formula, symmetry, system, functional, remark, result
4H-silicon carbide, P63mc, "P-P pair (P(C)–P(Si)), in its lowest form at each charge", HSE06, the pair may not be bound; not checked against measurements, "relaxation volume (charge +2, Fermi level at the valence band top) 9.3 Å³; relaxation volume (charge +2, Fermi level at the conduction band bottom) 10.0 Å³; slope of the formation energy with tensile biaxial strain in the (001) plane (charge +2, Fermi level at the valence band top) -311 meV/%; slope of the formation energy with tensile strain under uniaxial stress along [100] (charge +2, Fermi level at the valence band top, minimum over orientations) -125 meV/%; slope of the formation energy with tensile strain under uniaxial stress along [100] (charge +2, Fermi level at the valence band top, maximum over orientations) -119 meV/%"
polar orthorhombic hafnium oxide, Pca21, "Al-vacancy pair (Al(Hf)–V(O)), in its lowest form at each charge", r²SCAN, not checked against measurements, "relaxation volume (charge +1, Fermi level at the valence band top) -0.4 Å³; relaxation volume (charge +1, Fermi level at the conduction band bottom) 1.3 Å³; slope of the formation energy with tensile biaxial strain in the (001) plane (charge +1, Fermi level at the valence band top) 36 meV/%; slope of the formation energy with tensile strain under uniaxial stress along [100] (charge +1, Fermi level at the valence band top) -12 meV/%"